Compound & Case & Functional & Remark & Result \\
\hline
clean (010) face of orthorhombic NiSi (Pnma, shortest axis b) & surface Ni atom (bonded to 5 Si, and to C and Ni of the adsorbate; 0.3 Å above the adsorbate-free surface's top heavy atom) beside intact adsorbed Ni(CO)4, θ = 0.89 nm⁻² & RPBE ΔSCF on r²SCAN+rVV10 geometries & its lab check passed, but had no case like this; the thin slab distorts; the surface is metastable, as it has a lower form; partly dissociated, with a bond stretched by over 18%; at best metastable, as a reacted form is lower & Ni 2p3/2 CLS relative to the substrate component -0.32 eV \\
pristine Ni(111) & surface Ni atom (bonded to 2 H and 9 Ni; 0.1 Å above the adsorbate-free surface's top heavy atom) beside the adsorbed product of the step H2 → H* + H* (H2 dissociates at a bond to H), θ = 1.20 nm⁻² & r²SCAN ΔSCF on r²SCAN+rVV10 geometries & the product may have lower forms; about the mean of a spin-split line & Ni 2p3/2 CLS relative to the substrate component -0.06 eV; Ni 2p3/2 initial-state shift vs. the substrate line -0.41 eV; core-hole screening contribution to the Ni 2p3/2 BE shift relative to the substrate signal 0.35 eV \\